{"compound": "NaPdPSe4", "space_group": "I4/mcm", "method": "r2SCAN+rVV10", "mean Bader charge (Na) [e]": 0.87, "mean Bader charge (Pd) [e]": 0.20, "mean Bader charge (P) [e]": 0.50, "mean Bader charge (Se) [e]": -0.39}